| Compound | Theory | Remark | Electronic contribution to the dielectric constant | ε_s |
|---|---|---|---|---|
| amorphous Al2O3/B2O3/P2O5-doped SiO2 (12.3 mol% Al2O3, 7.4 mol% B2O3 and 3.7 mol% P2O5) | r2SCAN+rVV10 | a learned potential made the glass | 2.21 | 4.22 |
| amorphous As38Se33Si29 | r2SCAN+rVV10 | a learned potential made the glass | 7.70 | 9.53 |
| amorphous Si0.66H0.34 (density 2.067 g/cm³) | r2SCAN+rVV10 | a learned potential made the glass | 11.7 | 13.8 |
| amorphous Se34As27Ge21Si18 | r2SCAN+rVV10 | a learned potential made the glass | 10.5 | 15.6 |
| amorphous Sb54Se46 | r2SCAN+rVV10 | a learned potential made the glass | 17.5 | 47.0 |
| amorphous Al2O3-P2O5 (30 mol% P2O5, balance Al2O3) | r2SCAN+rVV10 | a learned potential made the glass | 2.56 | 6.45 |
| amorphous Si0.53Ca0.23B0.16Y0.08O0.84N0.54 | r2SCAN+rVV10 | a learned potential made the glass | 3.19 | 9.59 |
| amorphous In74Al13Hf13 oxide | r2SCAN+rVV10 | a learned potential made the glass | 4.16 | 15.7 |
| amorphous Se52As42Sb6 | r2SCAN+rVV10 | a learned potential made the glass | 9.15 | 13.3 |
| amorphous ZrO2-SiO2-HfO2-La2O3 (27.2 mol% SiO2, 17.8 mol% HfO2 and 4.7 mol% La2O3, balance ZrO2) | r2SCAN+rVV10 | a learned potential made the glass | 3.94 | 16.7 |
| amorphous Si45Y35B20 oxynitride with 20% N | r2SCAN+rVV10 | a learned potential made the glass | 3.13 | 9.82 |
| amorphous SnO2-In2O3-Al2O3 (20.8 mol% In2O3 and 13.4 mol% Al2O3, balance SnO2) | r2SCAN+rVV10 | a learned potential made the glass | 4.09 | 14.4 |